At the r2SCAN level, a nearest-neighbor Se(Si)–Niᵢ pair in Si (charge state 0) (remark: such values missed their lab check; one k-point can split like atoms by about 0.3 eV; the frozen core may make Si's shifts 10 to 20% too large) shows an initial-state Si 2p core-level shift ΔEB with respect to the perfect crystal for the atom at 3.7 Å from the defect centre of 0.50 eV, an initial-state Si 2p core-level shift ΔEB with respect to the perfect crystal for the atom at 3.9 Å from the defect centre of 0.16 eV, an initial-state Si 2p core-level shift ΔEB with respect to the perfect crystal for the atom at 4.0 Å from the defect centre of 0.08 eV, an initial-state Si 2p core-level binding-energy shift relative to the perfect crystal, averaged over 2 atoms 4.1 Å from the defect center of 0.12 eV and an initial-state Si 2p core-level binding-energy shift relative to the perfect crystal, averaged over 2 atoms 5.0 Å from the defect center of 0.10 eV.
At the r2SCAN level, a nearest-neighbor Ti(Si)–Hᵢ pair in 4H-SiC (P6₃mc) (4H structure, charge state +1, at the silicon site coordinated by 4 carbon atoms at 1.88 to 1.89 Å) (remark: such values missed their lab check; the frozen core may make Si's shifts 10 to 20% too large) shows an initial-state Si 2p core-level shift ΔEB with respect to the perfect crystal for the atom at 3.0 Å from the defect centre of 0.32 eV, an initial-state Si 2p core-level binding-energy shift relative to the perfect crystal, averaged over 3 atoms 3.1 Å from the defect center of 0.28 eV, an initial-state Si 2p core-level shift ΔEB with respect to the perfect crystal for the atom at 3.2 Å from the defect centre of 0.64 eV, an initial-state Si 2p core-level binding-energy shift relative to the perfect crystal, averaged over 2 atoms 3.3 Å from the defect center of 0.64 eV and an initial-state Si 2p core-level shift ΔEB with respect to the perfect crystal for the atom at 5.1 Å from the defect centre of 0.83 eV.